DFT results

crystal	space group	functional	calculated band gap Eg [eV]
FeRhPtAu5	Pmm2	DFT-HSE06	0.0
TiNiAl4	I2_12_12_1	DFT-PBEsol	0.0